{"formula": "Sc4PdZnGa2(11-20)", "sg": "R-3m", "case": "4.7 Å film", "xc": "DFT (PBEsol)", "electron work function [eV]": 3.63}
{"formula": "La3Sb(3 1 1)", "sg": "Pm-3m", "case": "8.9 Å film", "xc": "DFT (r2SCAN)", "electron work function [eV]": 2.76}
{"formula": "PtNi4", "sg": "I4/m", "case": "(110) surface, 8.0 Å film", "xc": "DFT (r2SCAN)", "electron work function [eV]": 4.36}
{"formula": "Zr3Te", "case": "(110) thin film, about 10 Å thick, with S for the outermost Te", "xc": "hybrid DFT (HSE06)", "electron work function [eV]": 3.48}
{"formula": "Hf3Ge2(1 0 1)", "sg": "P4/mbm", "case": "9.7 Å film", "xc": "r²SCAN+SOC", "electron work function [eV]": 3.76}
{"formula": "rubidium copper trifluoride (RbCuF3)", "sg": "I4/mcm", "case": "(1 0 0) surface, 5.9 Å film", "xc": "DFT (r2SCAN)", "electron work function [eV]": 5.97}
{"formula": "HfTiAg2", "sg": "P4mm", "case": "(110) surface, 7.1 Å film", "xc": "hybrid DFT (HSE06)", "electron work function [eV]": 4.31}
{"formula": "MgTiIrPt(1 0 0)", "sg": "I-4m2", "case": "10.3 Å film", "xc": "rMS-RPBEl", "electron work function [eV]": 4.32}
{"formula": "Y2PdAs2(10-10)", "sg": "P6_3mc", "case": "14.7 Å film", "xc": "r²SCAN+D3(BJ)", "electron work function [eV]": 3.55}
{"formula": "palladium selenite (PdSeO3)", "case": "H atom occupying an O lattice site (3-fold site) in a sheet, 1 in 18", "xc": "vdW-DF-C09", "remark": "doubtful", "electron work function [eV]": 4.91}
{"formula": "Ca2RhN2(0 0 1)", "sg": "I4/mmm", "case": "18.4 Å film", "xc": "DFT-LDA", "electron work function [eV]": 2.93}
{"formula": "MgLa3Al", "sg": "Cmcm", "case": "(001) surface, 8.2 Å film", "xc": "BLYP", "electron work function [eV]": 2.02}
{"formula": "TiTaMoIr", "case": "(110) thin film, about 9 Å thick", "xc": "HISS+SOC", "electron work function [eV]": 4.76}
{"formula": "ScAgGe(11-20)", "sg": "P-6m2", "case": "10.8 Å film", "xc": "optPBE-vdW", "electron work function [eV]": 4.39}
{"formula": "YPd2Ga(1 0 0)", "sg": "Pnma", "case": "10.9 Å film", "xc": "HISS", "electron work function [eV]": 4.34}
{"formula": "Cu5Sb(0 1 0)", "sg": "C2/m", "case": "5.6 Å film", "xc": "DFT (r2SCAN)", "electron work function [eV]": 4.56}